formula & space group & system & lab value & method & remark & calculated band gap [eV] \\
\hline
OsTlOCl$_4$ & C2/m, #12 & +3% biaxial strain in (100), no Poisson relaxation & - & HSE06 hybrid DFT & - & 0.00 \\
VRuP & F$\bar{4}$3m, #216 & keeping the VRuAs lattice & - & DFT-LDA & doubtful: the gap is so narrow that the bands may be crossed or inverted & 0.09 \\
ordered Cs$_{0.5}$K$_{0.5}$InO & Cm, #8 & +3.6% shear, axes [001] and [010] & - & HISS & - & 1.41 \\
zincblende zinc(II) sulfide & F$\bar{4}$3m, #216 & - & band gap = 3.8 eV (sphalerite, p-type) & r2SCAN meta-GGA & - & 2.70 \\
Al$_3$BN$_2$P$_2$ & P$\bar{4}$m2, #115 & - & - & LAK & - & 1.04 \\
CaRu$_2$C$_2$ & Fddd, #70 & - & - & r2SCAN meta-GGA & - & 0.00 \\
BaZrO$_3$ (barium zirconium oxide) & I4/mcm, #140 & - & BaZrO3 (cubic perovskite, Pm-3m): band gap = 5.3 eV & HSE06 hybrid DFT & - & 4.73 \\
ordered ZnS$_{0.8}$Te$_{0.2}$ & I$\bar{4}$, #82 & - & - & HSE06 hybrid DFT & - & 2.96 \\
ordered Mg$_{0.2}$Cd$_{0.8}$S$_{0.4}$Se$_{0.6}$ & R3m, #160 & - & - & DD-r2SCANH & - & 2.23 \\
Zr$_2$Si (dizirconium silicide) & I4/mcm, #140 & biaxially strained by -0.8% in the (001) plane & unstrained Zr2Si (tetragonal, I4/mcm): band gap = 0 eV (metallic, no gap) & DFT-LDA & - & 0.00 \\
Ag$_2$CdSiSSe$_3$ & Cm, #8 & biaxially strained by +2% in the (001) plane & - & HSE12 & - & 1.73 \\
ordered CsSr$_{0.5}$Ca$_{0.5}$IBr$_2$ & I4/mmm, #139 & - & - & vdW-DF-cx & - & 4.32 \\